[DFT-PBEsol] CaZnTa2N2O4 (I-42m): CBM effective mass = 0.41 m_0
[SOGGA11] Hf3TiRh4As4 (P-43m, cubic): CBM effective mass = 0.32 m_0
[DFT (LDA)] Tl2In3Br3I2 (C2/m, monoclinic): CBM effective mass = 0.22 m_0
[DFT (LDA)] Ga2Te5 (Cmc21): CBM effective mass = 0.28 m_0
[DFT (LDA)] CsRbV2N4 (F-43m, cubic): CBM effective mass = 0.21 m_0
[r²SCAN+D3(BJ)] Sn2TeSe4S2 (C2, monoclinic): CBM effective mass = 0.48 m_0
[DFT (LDA)] KNa3C4N4 (Pm) (remark: doubtful): CBM effective mass = 4.07 m_0
[HLE17] SnBi4Se7 (P-3m1, trigonal): CBM effective mass = 0.22 m_0
[DFT-PBEsol] FrNa2AsS4 (I-42m, tetragonal): CBM effective mass = 0.85 m_0
[DFT (r2SCAN)] MgHgZnS3 (Imm2, orthorhombic): CBM effective mass = 0.19 m_0
[DFT (r2SCAN)] CsGeO6I (P312, trigonal): CBM effective mass = 0.62 m_0
[PBEsol+U] LaYV2O8 (I-4m2, tetragonal): CBM effective mass = 1.16 m_0
[DFT-PBEsol] Sc2O2S (P-3m1): CBM effective mass = 0.78 m_0
[DFT-PBEsol] GaY2ScN4 (Cm, monoclinic): CBM effective mass = 0.30 m_0
[DFT (r2SCAN)] AgCa2GaTe4 (I-42m): CBM effective mass = 0.22 m_0
[DFT (r2SCAN)] CdZnGeO4 (Imma, orthorhombic): CBM effective mass = 0.23 m_0
[DFT (r2SCAN)] ZnHgSnGeP4 (I-4, tetragonal): CBM effective mass = 0.07 m_0
[DFT (r2SCAN)] LiIrSe2 (P-3m1, trigonal) (remark: doubtful): CBM effective mass = 0.35 m_0
[DFT-PBEsol] La3InS6 (R3): CBM effective mass = 0.97 m_0
[GLLB-SC] MgPb2ZnSe4 (P-42m, tetragonal): CBM effective mass = 0.31 m_0
[BEEF-vdW] Mg2PbSiAs4 (I-4, tetragonal): CBM effective mass = 0.06 m_0
[hybrid DFT (HSE06)] Ga5BN6 (P3m1, trigonal): CBM effective mass = 0.24 m_0
[DFT (r2SCAN)] Zn2SnSiN4 (I-4, tetragonal): CBM effective mass = 0.21 m_0
[DFT-PBEsol] Sr4CaTe5 (I4/mmm) (remark: doubtful): CBM effective mass = 0.33 m_0